First-principles data

When Co5PdPt2 [I4/mmm] is calculated with r2SCAN, the reflectivity at 450 nm is 64 %, the reflectivity at 550 nm is 66 %, the reflectivity at 633 nm is 66 % and the reflectivity at 650 nm is 66 %.
We ran r2SCAN+U on Mg3Cr3O8 [R-3m] and found that its reflectivity at 450 nm is 13 %, its reflectivity at 550 nm is 11 %, its reflectivity at 633 nm is 11 % and its reflectivity at 650 nm is 11 %.
When PdBi3 [Im-3] is calculated with r2SCAN+rVV10, the reflectivity at 450 nm is 55 %, the reflectivity at 550 nm is 61 %, the reflectivity at 633 nm is 64 % and the reflectivity at 650 nm is 65 %.
When Sr3Au8 [Immm] is calculated with r2SCAN, the reflectivity at 450 nm is 39 %, the reflectivity at 550 nm is 47 %, the reflectivity at 633 nm is 56 % and the reflectivity at 650 nm is 57 %.